clean (111) surface of copper, surface Cu atom (bonded to 9 Cu, and to F of the adsorbate; level with the adsorbate-free surface's top heavy atom; one of 4 alike) beside reacted F2 (split into 2 × F (on Cu)), coverage 1.14 per nm² by PBEsol ΔSCF on r²SCAN+rVV10 geometries (remark: its lab check passed, but had no case like this; other products may be lower) -> Cu 2p3/2 core-electron binding energy (CEBE) from EF on a scale anchored to one measured line 932.35 eV, Cu 2p3/2 core-level shift with respect to the substrate line -0.46 eV